compound & space group & functional & electronic density of states near the Fermi level (within about 0.2 eV) [states/eV per atom] & spin polarisation of the electronic states near the Fermi level [%] & highest spin moment of any atom [μB] \\
\hline
Ge2Mn2Zr & I4/mmm & DFT (LDA) & 0.505 & -8.39 & 2.503 \\